lanthanum- and aluminum-doped Pca2_1 HfO₂ with the two dopants on 3.12% and 3.12% of the cation sites respectively and 1.56% of the O sites vacant for charge compensation, relaxed lattice parameters and positions (zero stress), one Hf₃₀LaAlO₆₃ SQS, no configurational averaging | PBEsol (remark: not checked against measurements) | Hill bulk modulus 195 GPa | Hill shear modulus 104 GPa